First-principles data

1. monoclinic Co₂SnGe (P2₁/c): HISS theoretical band gap 0.00 eV